Simulation summary

crystal & system & method & remark & result \\
\hline
α-cristobalite SiO2(101) with 4.9 single silanols per nm² & reaction O-Si(nPr)(OMe)2* + H2O → O-Si(nPr)(OH)(OMe)* + MeOH (co-reactant's ligand exchange; following O-H* + Si(nPr)(OMe)3 → O-Si(nPr)(OMe)2* + MeOH; the grafted Si is bonded to one O of the surface), 1.63 nm² cell & transition-state theory on ωB97M-V//r2SCAN+rVV10 & r2SCAN+rVV10 missed its lab check on barriers; a higher saddle may lie on the way & log10 of the surface reaction rate constant in s⁻¹, starting from the adsorbed state, at 300 °C -0.4; log10 of the surface reaction rate constant in s⁻¹, starting from the adsorbed state, at 400 °C 1.3 \\
otherwise H-covered Si(110) & reaction SiH2CH3* → SiH* + CH4(g) (elimination from an adsorbed fragment; the group's CH3 leaves with one of its own H atoms) at two bonded surface atoms (Si-SiH2CH3 and Si-H), 1.25 nm² cell & transition-state theory on RPBE//r2SCAN+rVV10 & not checked against measurements & log10 k (s⁻¹) for barrier crossing from the initial state of the path, 400 °C -5.7; log10 k (s⁻¹) for barrier crossing from the initial state of the path, 600 °C -1.3; log10 k (s⁻¹) for barrier crossing from the initial state of the path, 800 °C 1.6; log10 k (s⁻¹) for barrier crossing from the initial state of the path, 1000 °C 3.5 \\
otherwise H-saturated Si(110) & reaction Ge2H6(g) → GeH3* + GeH3* (dissociative adsorption) at two bonded surface atoms (bare Ge and bare Ge), 1.25 nm² cell & transition-state theory on rev-vdW-DF2//r2SCAN+rVV10 & r2SCAN+rVV10 missed its lab check on barriers & log10 of the surface reaction rate constant in s⁻¹, starting from the adsorbed state, at 800 °C 9.1; log10 of the surface reaction rate constant in s⁻¹, starting from the adsorbed state, at 1000 °C 9.6 \\
bare β-Si3N4(0001) & etch step *NH2 + *NH → *N + NH3(g) (NH3 forming from NH2 and a neighbouring NH; once the site has reacted with 3 HF), 1.50 nm² cell & transition-state theory on ωB97M-V//r2SCAN+rVV10 & not checked against measurements; the initial surface may have a lower form; the products lie above the transition state; the surface is metastable, as it has a lower form & base-10 logarithm of the rate constant over the barrier, in s⁻¹, at 25 °C -4.9; base-10 logarithm of the rate constant over the barrier, in s⁻¹, at 250 °C 2.9; base-10 logarithm of the rate constant over the barrier, in s⁻¹, at 600 °C 7.2 \\